ferroelectric orthorhombic hafnium(IV) oxide, vacant Hf site, charge -1, spin 1/2, about C1 symmetry, nucleus: O with 1 O at 1.32 Å and 1 Hf at 2.40 Å, part of the defect and with the most spin by r²SCAN on HSE06 geometries (remark: the state is in doubt; the electron may be partly the host's own) → nuclear quadrupole coupling constant of ¹⁷O 16.5 MHz, Voronoi spin population of the atom 0.587 electrons
isolated neutral S–Mo diatomic system, lowest electronic state found, unrestricted calculation by scalar-relativistic MP2 (remark: unlike r2SCAN's) → net number of unpaired electrons at 0.9 Å 0.00, net number of unpaired electrons at 1.5 Å 2, net number of unpaired electrons at 1.6 Å 2
HfSiO4 (I41/amd), vacancy of Hf next to interstitial H, charge -3, C1 symmetry, atom: the defect's H, with 1 O as neighbours by DFT (r2SCAN) → largest wavenumber from the one-atom partial Hessian (rest of the lattice frozen) 3467 cm⁻¹, Einstein wavenumber along the intermediate principal axis (all other atoms fixed) 871 cm⁻¹, Einstein-oscillator wavenumber ν̃_E for one atom vibrating along its axis of smallest force constant in an otherwise rigid lattice 422 cm⁻¹
gaseous GaH2(iPr) by PBE0-D3(BJ) → electric dipole moment 0.77 D, HOMO level -7.18 eV, calculated HOMO-LUMO energy gap 5.72 eV, zero-point energy (ZPE) 277.1 kJ mol⁻¹, standard entropy S° at 298 K 344 J/(mol K), harmonic frequency of the strongest IR band 1946 cm⁻¹
bare W(110) surface versus the β-Si3N4(0001) surface with 6.0 OH per nm² and 6.0 NH per nm², initial uptake of tetrakis(dimethylamido)hafnium after the inhibitor acetylacetone (enol) (100 Pa; a full layer wherever it stays), at 10 Pa precursor by transition-state theory on optB88-vdW//r²SCAN+rVV10 (no better than guessing on published processes) (remark: r2SCAN+rVV10 missed its lab check on sticking probabilities; first steps on ideal surfaces, not a film's selectivity; the slab has a lower form; this approach missed its lab check on selectivity; uptake on W(110) may be too high) → log10 of the uptake rate ratio, W(110) versus hydroxyl-terminated Si3N4, 150 °C -20.7, log10 of the uptake rate ratio, W(110) versus hydroxyl-terminated Si3N4, 250 °C -18.8, log10 of the uptake rate ratio, W(110) versus hydroxyl-terminated Si3N4, 350 °C -17.4
amorphous InGaZnO4 of low density (5.24 g/cm³), O atom (bonded to 1 In, 1 Ga and 1 Zn at 1.82 to 2.14 Å), defect-free, quenched sample 6 by LAK on r²SCAN geometries (remark: such values missed their lab check; a learned potential made the glass) → C_Q(¹⁷O) 4.92 MHz
amorphous In-Ga oxide (In:Ga = 1:1), O atom (bonded to 2 In and 2 Ga at 1.87 to 2.29 Å), defect-free, quenched sample 4 by r²SCAN with semicore states (remark: such values missed their lab check; a learned potential made the glass) → C_Q(¹⁷O) 3.11 MHz
alpha-quartz SiO2 (P3221), B on Si's site next to N on O's site, charge +1, C1 symmetry by RPBE at r²SCAN's lattice → average distance between the defect B atom and 2 neighboring O atoms 1.342 angstrom, nitrogen–oxygen bond distance in the defect center 1.354 angstrom
Σ57 (227)[1-10] symmetric tilt grain boundary in bcc Mo by DFT (r2SCAN) → nearest-neighbor Mo-Mo distance (shortest) 2.46 angstrom
dissociation of adsorbed CH4 into adsorbed CH3 and H on W(110) by harmonic transition-state theory on rev-vdW-DF2 (remark: this method missed its lab check on barriers) → decadic logarithm of the forward rate coefficient in s⁻¹ at 200 °C 4.7, decadic logarithm of the forward rate coefficient in s⁻¹ at 300 °C 5.8, decadic logarithm of the forward rate coefficient in s⁻¹ at 400 °C 6.5, log10 of the reverse rate constant in s⁻¹ at 300 °C, per site at unit coverages 0.6, log10 γ at 300 °C, γ = reaction probability per gas-surface collision -5.6
freestanding (110)-oriented rutile TiO2 (P42/mnm) film 6 cation layers thick, adsorbate-free (2 × 1) surface unit cell by r²SCAN on r²SCAN+rVV10 geometries (remark: not checked against measurements; these methods wrongly put other TiO2 phases below rutile) → energy relative to bulk rutile (P42/mnm) 125.1 meV per cation
La-substituted wurtzite GaN (8.33% cation-site substitution), (0001) growth plane, +3% biaxial strain, disorder represented by a single quasi-random Ga44La4N48 supercell by DFT (PBEsol) (remark: not checked against measurements) → longitudinal bulk acoustic wave velocity along the c axis, open circuit 7.02 km s⁻¹
one NH3 molecule on free-standing monolayer h-BN with a ten-atom hole (two fused rings) whose 8 rim atoms each carry one H, relaxed defect has out-of-plane asymmetry, one face labeled upper, at the transition state for passing through it by r²SCAN+rVV10 (remark: a lower path may be missing) → 7th highest normal-mode frequency of the guest in the harmonic, frozen-sheet approximation 272 cm⁻¹, 8th highest normal-mode frequency of the guest in the harmonic, frozen-sheet approximation 231 cm⁻¹, 9th highest normal-mode frequency of the guest in the harmonic, frozen-sheet approximation 206 cm⁻¹, 10th highest normal-mode frequency of the guest in the harmonic, frozen-sheet approximation 102 cm⁻¹, imaginary frequency along the reaction coordinate with the sheet fixed 127 cm⁻¹
missing O atom with H added, near the boundary of amorphous Al2O3 on amorphous InGaZnO4, 6.6 Å into the a-InGaZnO4 from interface 2 by hybrid DFT (HSE06) (remark: one site in one model; the glass itself may hold the carrier; the passivant doesn't stay bonded at the defect; includes a wider rearrangement of the stack; this method missed its lab check) → +3/+1 trap level above the valence band edge of amorphous InGaZnO4 2.60 eV
C (Fd-3m), Si on C's site next to a vacancy of C, in its lowest form at each charge by DD-r²SCAN → P_min (q = -2, E_F at VBM), lowest principal value of the elastic dipole tensor P_ij (P > 0 for expansion) -24.8 eV, intermediate principal value of the elastic dipole tensor (positive = expansive) for charge state -2, Fermi level at the VBM 26.2 eV, highest principal component of the elastic dipole tensor, P_max (charge state -2, Fermi level at the valence band maximum, positive for expansion of the host) 26.2 eV
the aqueous equilibrium [In(H2O)6]³⁺ + C3H6NO3⁻ ⇌ [In(C3H6NO3)(H2O)4]²⁺ + 2 H2O, ligand, in any protonation state: L-serinate by r²SCAN-D4/SMD//B3LYP-D4 with 12 explicit outer waters (remark: the same calculation in ωB97M-V/SMD missed its lab check; the method's mean absolute error on like measurements is 1.9 log units) → base-10 logarithm of the binding constant K at 25 °C 12.0
Hf0.5Zr0.5O2 in the tetragonal P42/nmc structure with Sc replacing 12.5% of the cations, charge-balanced by vacancies on 3.12% of the O sites, 0 GPa, Hf14Zr14Sc4O62 quasirandom supercell, single configuration by DFT (LDA) (remark: not checked against measurements) → shortest edge length of the pseudo-cubic unit cell 5.010 angstrom, b_pc (a_pc ≤ b_pc ≤ c_pc) 5.013 angstrom, largest of the three pseudocubic cell lengths 5.059 angstrom
a-GaZnO (Ga:Zn = 5:1), Ga atom (bonded to 4 O; 3.89 Å from the defect) at interstitial H (charge -1; as H on metal; nearest metals Ga at 1.7 Å, Ga at 2.0 Å, Ga at 2.5 Å, Zn at 2.9 Å and Ga at 3.1 Å) by DFT (r2SCAN) (remark: such values missed their lab check; a learned potential made the glass; usually not the lowest form at this charge) → NQCC C_Q for Ga-71 -20.8 MHz, quadrupolar asymmetry 0.43
amorphous In-Ga-Zn oxide (In:Ga:Zn = 2:1:1), O atom (bonded to 3 In; 1.53 Å from the defect) at interstitial H (charge +1; as a hydroxyl; nearest metals Zn at 2.4 Å, Ga at 2.5 Å, In at 2.6 Å, In at 2.7 Å and In at 2.7 Å) by DFT (r2SCAN) (remark: such values missed their lab check; a learned potential made the glass) → C_Q(¹⁷O) 3.52 MHz, quadrupolar asymmetry 0.59
Al2O3, recoiling O atom, corundum structure, bonded to 4 Al, 190-atom cell at 0 K, kicked along [-0.57 1 -0.43 -0.25], 48° from pointing at a bonded neighbour, on a line that passes 1.1 Å from the O atom 4.5 Å ahead, one trajectory after a recoil of 32.6 eV by r²SCAN molecular dynamics → time to peak potential energy 60.7 fs, PKA displacement at the potential energy maximum 3.99 angstrom, Al–Al distance of closest approach in the simulation cell 2.46 angstrom, shortest Al-O interatomic distance in the supercell during the trajectory 1.50 angstrom, O–O distance of closest approach in the simulation cell 1.62 angstrom
the reaction CH3NH* → CH2NH* + H* on Al/Co-terminated CoAl(110) by rev-vdW-DF2 (remark: not checked against measurements) → reaction energy with each species adsorbed separately -0.64 eV
Al_Se defect in a free-standing 2H-MoSe2 monolayer by hybrid DFT (HSE06) (remark: such sites, shapes and spins missed their lab check) → total magnetic moment (spin only) in charge state +1 2 μB, nearest-neighbor Al–Mo distance in charge state +1 2.71 angstrom, Bader net charge on aluminum in charge state +1 0.90 e, nearest-neighbor Al–Mo distance in charge state 0 2.74 angstrom, Bader net charge on aluminum in charge state 0 0.76 e, total magnetic moment (spin only) in charge state -1 0.0 μB
ZnO (P63mc) with Hf on 2.08% of the Zn sites (8.8×10²⁰ cm⁻³), periodic array of neutral dopants, at the undoped r2SCAN lattice, no spin-orbit coupling by LAK on r²SCAN geometries (remark: not checked against measurements) → VBM shift upon doping, with host-core alignment -0.011 eV, Bloch character retained by the valence band edge 86 %, Hf share of the VB edge 0.1 %, CBM shift upon doping, with host-core alignment -0.036 eV, band-unfolding weight of the CBM state 99 %, Hf contribution to the conduction band minimum 1.2 %
gaseous SiF2(OMe), name: difluoro(methoxo)silicon by binary-encounter-Bethe (BEB) theory on Hartree-Fock orbitals with an ωB97M-V threshold (remark: not checked against measurements) → k_iz (Maxwellian, T_e = 2 eV) 1.1e-16 m³/s, k_iz (Maxwellian, T_e = 3 eV) 9e-16 m³/s, k_iz (Maxwellian, T_e = 5 eV) 6.5e-15 m³/s, k_iz (Maxwellian, T_e = 10 eV) 4.1e-14 m³/s
Mg and Hf co-doped wurtzite AlN (12.5% and 12.5% of cation sites, respectively), 0 GPa, Al36Mg6Hf6N48 quasirandom supercell, single configuration by DFT (PBEsol) → longitudinal bulk acoustic wave velocity along the c axis, open circuit 7.94 km s⁻¹
ZrBi (No. 63), r2SCAN-relaxed structure, a < b < c by DFT (r2SCAN) → ρ₀λ product along a (constant mean free path approximation) 31.7 ×10⁻¹⁶ Ω m², (ρ₀λ)_b, constant mean free path 39.5 ×10⁻¹⁶ Ω m², ρ₀λ product along c (constant mean free path approximation) 25.0 ×10⁻¹⁶ Ω m², resistivity × mean free path (constant MFP, based on direction-averaged conductivity) 31.0 ×10⁻¹⁶ Ω m²
aqueous [Hf(C5H7O2)(OH)3(H2O)], octahedral, singlet, ligand bound by 2 carbonyl O; ligand, in any protonation state: acetylacetonate by ωB97M-V/SMD//B3LYP-D4 with 12 explicit outer waters → total intrinsic atomic orbital (IAO) charge on the outer waters -0.08 e
surface reaction P(CH3)2_ads → PCH3_ads + CH3_ads over Cu(111) by optB88-vdW//rev-vdW-DF2 (remark: not checked against measurements) → reaction energy with each species adsorbed separately 0.69 eV
gaseous HfCl3I, name: trichloroiodohafnium by ωB97M-V//ωB97X-D3(BJ) → proportion of I 5p character in the vertically ionised molecular orbital 87 %, proportion of Cl 3p character in the vertically ionised molecular orbital 8 %, proportion of Hf 5d character in the vertically ionised molecular orbital 5 %, root-mean-square (RMS) radius of the orbital from which the electron is removed in vertical ionization 1.8 angstrom
ZrO2 in the tetragonal P42/nmc structure with Sc replacing 6.25% of the cations, charge-balanced by vacancies on 1.56% of the O sites, epitaxially strained to the (111) plane of the polar phase at +2% biaxial strain, in its own lowest-energy orientation, single Zr30Sc2O63 SQS by DFT (r2SCAN) (remark: not checked against measurements; the tetragonal cell is distorted, and is tetragonal only on average) → tr(ε_∞)/3 4.95
clean Si(001)-2×1, with one As atom just under the site, reaction SiH2Cl2(g) → SiHCl2* + H* (dissociative adsorption) at the two atoms of one dimer (bare Si and bare Si), 2.36 nm² cell by r²SCAN+rVV10 (remark: this method missed its lab check on barriers) → activation energy with respect to the adsorbed reactant 0.24 eV, apparent barrier referenced to separated reactants -0.10 eV, energy barrier of the reverse step 2.06 eV, energetic span of the reaction path (largest rise from any state to a later one) 0.24 eV
Co(acac)2 adsorbed on Si-terminated CoSi2(111) precovered with 4.0 Si per nm², 1.49 nm² cell, acac: acetylacetonate by optB88-vdW//rev-vdW-DF2 (remark: the same calculation in rev-vdW-DF2 missed its lab check on clean surfaces; it binds differently on the clean surface) → ΔΔE_ads vs. clean surface (positive = weaker binding) -0.31 eV